Calculated properties

When the reaction O-H* + AlCl3 → O-AlCl2* + HCl at a full inhibitor layer of (dimethylamino)trimethylsilane (bound by SiMe3(NMe2) + H* → SiC3H9* + C2H7N; 0.7 per nm²) on methylated a-SiO2 (SiOCH model) with 2.8 Si-CH3 and 1.4 OH per nm² (in-plane cell area 1.45 nm², pressure of the gas 10 Pa) is calculated with transition-state theory on rev-vdW-DF2//r2SCAN+rVV10 (remark: not checked against measurements; from a constrained structure, not a true saddle; one patch of a glass that a learned potential made; the slab may have a lower form; with estimated vibrations), the log10 of the forward rate constant from the adsorbed state (s⁻¹) at 250 °C is -2.4.